[r2SCAN on r2SCAN+rVV10 geometries] clean α-Al₂O₃(0001) slab, C atom (in C5H5; bonded to H and 2 C, and to Al of the surface) of reacted ZrCp(NMe2)3 (split into C6H18N3Zr (on Al and O) and C5H5 (on Al)), adsorbed at a surface density of 0.73 × 10¹⁴ per cm² (remark: other products may be lower): ground-state partial charge on C from Bader analysis = -0.48 e, final-state partial charge on C from Bader analysis, including the charge of the core hole = -1.41 e, ΔN_Bader of the adsorbate (core-hole state minus ground state, overestimates charge transfer) = 0.15
[ωB97M-V/SMD//B3LYP-D4] aqueous-phase oxidation by the HO₂⁻ anion of the Ge–H bond in SiGe modeled as a Ge(SiH₃)(OH)₂–H cluster, microsolvated by 3 additional waters, 1 mol/L etchant, concerted oxidation (remark: this method missed its lab check; the change with temperature is unreliable; probably too high, as this functional overestimates saddles with a long O-O bond; ωB97M-V's barriers for Ge and SiGe are far above those from measured etch rates): ΔG‡ at 80 °C (maximum rise in G from the reactants or any prior minimum) = 110.9 kJ/mol, common logarithm of the transition-state theory (TST) rate per bond per second in 1 molar etchant at 80 °C = -3.5
[r2SCAN on r2SCAN+rVV10 geometries] bare W(110) slab, surface W atom (bonded to 10 W, and to O of the adsorbate; 0.1 Å above the adsorbate-free surface's top heavy atom; one of 2 alike) beside intact adsorbed hexafluoroacetylacetone (enol), adsorbed at a surface density of 0.88 × 10¹⁴ per cm²: ground-state partial charge on W from Bader analysis = 0.27 e, final-state partial charge on W from Bader analysis, including the charge of the core hole = -0.30 e, spread of the W 4f7/2 initial-state shifts across like atoms (highest minus lowest) = 0.11 eV
[rev-vdW-DF2] Mo(CO)6 adsorbed on Mo(111) (remark: this method missed its lab check on binding energies): Gibbs adsorption energy within the harmonic approximation at 200 °C and 10 Pa = -2.92 eV, Gibbs adsorption energy within the harmonic approximation at 300 °C and 10 Pa = -2.59 eV, Gibbs adsorption energy within the harmonic approximation at 400 °C and 10 Pa = -2.26 eV
[r2SCAN] antipolar orthorhombic (Pbca) Hf0.5Zr0.5O2 with Bi on 18.8% of the cation sites and compensating vacancies on 4.69% of the O sites, stress-free, one quasi-random Hf13Zr13Bi6O61 cell (remark: not checked against measurements): energy difference from the polar Pca2_1 phase, E − E(Pca2_1) = 6.6 meV per formula unit
[B3LYP-D4/C-PCM with 12 explicit outer waters] [VCl(OH)₃(H₂O)]⁻(aq), trigonal bipyramidal, triplet: average bond distance r(V–Cl) = 2.493 Å, average V–O distance to the hydroxo ligands = 1.892 Å, mean V–O(water) bond distance = 2.124 Å, number of H-bonds donated by the solute to the outer waters = 4, number of solute–outer water hydrogen bonds with the solute as acceptor = 8
[LAK on r2SCAN geometries] amorphous InGaZnO4 (cooled at 270 K/ps), Zn atom (bonded to 4 O and 1 H; to 4 O without the defect; 1.82 Å from the defect) at interstitial H (charge -1; as H on metal; nearest metals Ga at 1.7 Å, Zn at 1.8 Å, Zn at 2.6 Å, In at 3.0 Å and Ga at 3.1 Å) (remark: such values missed their lab check; a learned potential made the glass; usually not the lowest form at this charge): ⁶⁷Zn NQCC (C_Q) = 20.5 MHz
[r2SCAN] indium zinc oxide (amorphous, 1 In per 1 Zn), 12 non-hydroxyl O atoms (those within 4 Å of the defect) at interstitial H (charge +1; as a hydroxyl; nearest metals Zn at 2.2 Å, Zn at 2.3 Å, In at 2.4 Å, Zn at 2.8 Å and In at 2.9 Å) (remark: not checked against measurements; a learned potential made the glass; without the cell's charged background, about 0.2 eV higher per unit of positive charge): mean O 1s binding energy shift in the initial-state approximation, relative to the same atoms without the defect = 0.21 eV
[r2SCAN + one-dimensional multiphonon theory with HSE06 coupling] monoclinic HfO₂, P replacing O, O site, CN = 3 (Hf), d_avg = 2.08 Å, M = 0 μB (q = +1), 1 μB (q = 0) (remark: it has rearranged away from the named sites; a lower electronic state was found; one charge is never the lowest (negative U); the carrier changes its orbital on the way; the host also self-traps holes; such values missed their lab check badly, and real capture can be far faster): σ_p(T = 300 K) for direct multiphonon capture of a hole at a defect of charge 0 = 9.9e-19 cm²
[LAK] β1-Ni₃Si, cell and coordinates from the r²SCAN meta-GGA: Fermi velocity averaged over the Fermi surface = 1.93 ×10⁵ m/s
[HSE06 ΔSCF on r2SCAN geometries] diamond cubic Si [Fd-3m], B on Si's site next to Se on Si's site, charge +1, atom: B with 3 Si at 2.08 Å and 1 Se at 2.46 Å, part of the defect (remark: such values missed their lab check, which had only other elements; one k-point can split like atoms by about 0.3 eV): B 1s core-level shift with respect to B_Si in the -1 charge state = 1.87 eV
[r2SCAN] baddeleyite (ZrO₂), migration of the Ti interstitial, path: the lowest for long-range travel along one line, charge +2 (remark: a change of spin could lower the barrier; not checked against measurements): lowest principal component of the activation elastic dipole tensor, transition state minus the orientation average of the ground state (positive if the crystal expands) = -0.7 eV, middle principal value of the elastic dipole difference between the transition state and the orientational average of the ground state, positive for expansion = 14.5 eV, largest eigenvalue of ΔP_ij = P_ij(saddle) − ⟨P_ij(ground state)⟩ averaged over orientations (positive for lattice expansion) = 26.3 eV
[harmonic transition-state theory on RPBE//rev-vdW-DF2] reaction Ta(Cp)* → Ta* + (Cp)* on N-terminated ε-TaN(10-11) (remark: the saddle has no imaginary mode on a rigid slab): log10 of the forward rate constant in s⁻¹ at 200 °C = -26.4, log10 of the forward rate constant in s⁻¹ at 300 °C = -19.7, log10 of the forward rate constant in s⁻¹ at 400 °C = -15.0, common logarithm of the rate constant of the back reaction in s⁻¹ per site, at 300 °C and unit coverages = -2.3
[r2SCAN+rVV10] HfO₂ (polar orthorhombic, Pca2_1) co-doped with Y on 12.5% and Ce on 6.25% of cation sites, with charge-compensating vacancies on 3.12% of the O sublattice, stress-free, single Hf₂₆Y₄Ce₂O₆₂ special quasirandom structure, lowest-barrier path found without constraints for polarization reversal in 32 formula units (remark: the polar phase is strongly distorted): transition-state cell volume normalized per cation site = 34.38 Å^3, calculated band gap E_g (at the transition state) = 2.2 eV
[transition-state theory on optB88-vdW//r2SCAN+rVV10] a-SiO₂ (4.1 OH/nm²), tricarbonyl(cycloheptatriene)molybdenum adsorbed on a full inhibitor layer of acetic acid (bound by AcOH + OH* → C2H3O2* + H2O; 3.4 per nm²), lateral cell area: 1.45 nm² (remark: not checked against measurements; one patch of a glass that a learned potential made; the slab has a lower form; with estimated vibrations): Arrhenius parameter E_a of molecular desorption at 250 °C = 0.84 eV, log10 of the first-order rate constant for molecular desorption in s⁻¹ at 150 °C = 7.9, log10 of the first-order rate constant for molecular desorption in s⁻¹ at 250 °C = 9.8, log10 of the first-order rate constant for molecular desorption in s⁻¹ at 350 °C = 11.1
[r2SCAN+rVV10] Ru(0001) (clean surface), reaction HfCp2Me2 → Hf(C5H5)Me2* + C5H5* (HfCp2Me2 = bis(cyclopentadienyl)dimethylhafnium), lateral cell area: 1.01 nm² (remark: not checked against measurements): ΔE_rxn (separated reactants → adsorbed products) = -3.87 eV